Simulation summary

When trigonal LaSi2Ge2 [#164] is calculated with MACE-MPA-0 (machine-learned potential), the atomic volume is 21.8 Å³ per atom.
We ran PBEsol on tetragonal V3HfCN3 [#99] and found that its ρ_calc is 8.451 g cm⁻³, its ⟨d_NN⟩ is 2.023 Å, its a-axis lattice constant is 2.984 Å, its c is 8.503 Å and its ⟨d⟩ from the V site to its 6 NNs is 2.106 Å.
When famatinite InGa3As4 is calculated with HSE06@PBE, the calculated E_g is 0.85 eV. As measured, In0.25Ga0.75As (alloy, F-43m) has a band gap of 1.18 eV (film, strained on GaAs, optical measurement).
When fluoroperovskite cesium calcium fluoride (pressurized to 6 GPa) is calculated with r2SCAN, the atomic volume is 17.0 Å³ per atom.